Calculated properties

According to r²SCAN, TbCu4Au (F-43m) has a reflectance dip wavelength of 740 nm and a reflectivity at the dip of 38 %.
According to r²SCAN, Sn-119 Moessbauer spectrometry of SrGaSn3 (C2/m, #12) has an average Mössbauer isomer shift (IS) referenced to CaSnO3 or SnO2 of 2.41 mm/s.
According to r²SCAN, MgCuAu14 (P4/mmm, #123) has a g(EF) of 0.27 per eV per atom.
At the HSE06 level, Li3V2(HPO4)2(PO4)2 (P1, #1) shows a calculated band-gap energy of 1.74 eV.
According to r²SCAN, Rb2TlRhF6 (Fm-3m) has a principal EFG component Vzz at the Rb site of 0.00 ×10²¹ V/m², a principal EFG component Vzz at the Tl site of 0.00 ×10²¹ V/m², a principal EFG component Vzz at the Rh site of 0.00 ×10²¹ V/m², a principal EFG component Vzz at the F site of 13.8 ×10²¹ V/m² and an asymmetry parameter η of the F EFG tensor of 0.00.
At the r²SCAN level, Y5Sn3 (P6_3/mcm, #193) shows a stiffness matrix element C11 of 146 GPa, a stiffness matrix element C12 of 43.3 GPa, a stiffness matrix element C13 of 28.2 GPa, a stiffness matrix element C33 of 109 GPa and a stiffness matrix element C44 of 45.1 GPa.
At the r²SCAN+rVV10 level, RbLiSnSe2 (C2/m, #12) shows a mean Bader basin volume V_Bader of Rb of 29.3 Å³, a mean Bader basin volume V_Bader of Li of 3.6 Å³, a mean Bader basin volume V_Bader of Sn of 29.5 Å³ and a mean Bader basin volume V_Bader of Se of 41.0 Å³.
At the r²SCAN level, Y3Ag8 (C2/m, #12) shows a volume-specific absorption cross-section σ_abs/V of a small sphere in H₂O (400–700 nm) of 26 μm²/μm³ and a volume-specific absorption cross-section σ_abs/V of a small sphere in H₂O (700–1350 nm) of 6.1 μm²/μm³.
At the r²SCAN level, Hf3Pt5 (P4/mmm, #123) shows a real part of the dielectric function at 633 nm of 7.6 and an imaginary dielectric function ε2(633 nm) of 8.8.
According to r²SCAN, Fe7Ge4 (P-6m2, #187) has a saturation magnetization of 1.31 T and a spin polarisation at the Fermi level of -30 %.
At the r²SCAN level, Ba2GaSi3 (Fmmm) shows an imaginary part of the interband dielectric function at 0.5 eV of 25, an imaginary part of the interband dielectric function at 0.75 eV of 25, an imaginary part of the interband dielectric function at 1 eV of 29, an imaginary part of the interband dielectric function at 1.25 eV of 15, an imaginary part of the interband dielectric function at 1.5 eV of 7.9 and an imaginary part of the interband dielectric function at 2 eV of 6.0.
At the r²SCAN level, BaCu6P2 (P4/mmm) shows a stiffness matrix element C11 of 171 GPa, a stiffness matrix element C12 of 10.6 GPa, a stiffness matrix element C13 of 67.7 GPa, a stiffness matrix element C33 of 117 GPa, a stiffness matrix element C44 of 43.6 GPa and a stiffness matrix element C66 of 10.1 GPa.
At the r²SCAN level, NbNiAs (Pnma, #62) shows a stiffness matrix element C44 of 94.0 GPa, a stiffness matrix element C55 of 74.9 GPa and a stiffness matrix element C66 of 86.7 GPa.
According to r²SCAN, ScTiCu4ZnAl (P4/mmm, #123) has a reflectance (λ = 450 nm) of 38 %, a reflectance (λ = 550 nm) of 40 %, a reflectance (λ = 633 nm) of 48 % and a reflectance (λ = 650 nm) of 50 %.
At the HSE06 level, RbLiFe2Cl8 (C2/m, #12) shows a calculated Eg^dir of 3.59 eV.
According to r²SCAN, Nb3V4Sn2 (P-3m1) has a principal EFG component Vzz at the Sn site of -0.61 ×10²¹ V/m² and an asymmetry parameter η of the Sn EFG tensor of 0.00.